Calculated properties

According to r2SCAN meta-GGA, O_i near the SiO2/4H-SiC(1-100) interface (0.0 Å into the 4H-SiC from interface 2, bonded to 2 Si at charge +1, bonded to 2 Si at charge -2) (remark: one site in one model; shallow levels aren't counted; the defect moves or rebonds away from this site) has a stable charge with the Fermi level at the VBM of 4H-SiC of 0.00 e and a stable charge with the Fermi level at the CBM of 4H-SiC of -2 e.
According to HSE06 hybrid DFT, interstitial C near the interface of Al2O3 on 4H-SiC(0001) (4.4 Å into the amorphous Al2O3 from interface 2, the C face, (000-1), of 4H-SiC against Al2O3, bonded to 1 Al + 2 O at charge +2, bonded to 3 Al + 1 O at charge -2) (remark: one site in one model; shallow levels aren't counted; includes a wider rearrangement of the stack; the defect moves or rebonds away from this site) has a stable charge with the Fermi level at the VBM of 4H-SiC of 2 e and a stable charge with the Fermi level at the CBM of 4H-SiC of -2 e.